Simulation summary

formula & case & theory & calculated band-gap energy (at the transition state) [eV] \\
\hline
vacancy-compensated Mg-doped Pca2₁ Hf0.75Zr0.25O2, Mg on 3.12% of cation sites and vacancies on 1.56% of O sites & unstressed, one Hf23Zr8MgO63 SQS, uniform polarization inversion, polar → tetragonal → reversed polar & HSE06 on r2SCAN+rVV10 geometries & 5.64 \\